First-principles data

1. TiTa3 (#123): MACE-MPA-0 (machine-learned potential) atomic volume 17.8 Å³ per atom